Calculated properties

- monoclinic zirconium dioxide, nitrogen on the oxygen site next to tantalum on the zirconium site (N_{O}–Ta_{Zr}), charge -1, spin 1/2, on the O site with 4 Zr at a mean 2.21 Å, about C1 symmetry, nucleus: Zr with 6 O at 2.08 to 2.29 Å and 1 N at 2.12 Å, 3.93 Å from the atom with the most spin: HSE06 (remark: hardly checked against measurements for such a metal; the isotropic part lacks core polarization) axial ⁹¹Zr hyperfine coupling b (A∥ = a + 2b) -1.11 MHz